Simulation summary

We ran ωB97X-D3(BJ) on the gas-phase reaction Hf(CH3)2Cp2 + cyclo[OSiH2OSiH2OSiH2] → Hf(OSiH2OSiH2OSiH2(cyclo[CHCHCHCHCH]))(CH3)2Cp (second reactant: a molecular model of a siloxane ring of three Si; surface modeled: silica) and found that its first reactant's reacting Hf–C bond length is 2.50 Å, its Mayer's bond order for the reacting hafnium-carbon bond in the first-listed reactant is 1.67, its Hirshfeld charge of Hf in the first reactant is 0.53 e, its second reactant's reacting Si–O bond length is 1.64 Å, its Si-O Mayer BO (reacting bond, reactant 2) is 1.11 and its second reactant's Hirshfeld charge on the reaction-site silicon atom is 0.51 e.